According to MS2, NdWN3 in R3c has an average volume per atom of 12.4 Å3/atom. At the r2SCAN+D4 level, a neutral Se vacancy in triclinic GaSe2 in P-1 shows a change in total cell magnetization due to one vacancy of 0.00 Bohr magnetons. At the r²SCAN level, orthorhombic ThCo2CAs in Cmcm shows a theoretical Eg of 0.00 eV. According to r2SCAN+rVV10, the (010) orthorhombic Li3TlGa2O6 surface in Cmc21 has an ionization energy (IE) calculated with a semilocal XC functional of 5.90 eV and an electron affinity (semilocal DFT) of 4.48 eV.